formula  symmetry  functional  net moment [μB per atom]
La$_3$AuGe  P-1  DFT (r2SCAN)  0.01
Ti$_4$VO$_8$  P1  r2SCAN+U  0.00
ScZr$_3$Ti$_2$  P-62m  DFT (r2SCAN)  0.00
Fe2Pd9Te  P4/mmm  DFT (r2SCAN)  0.00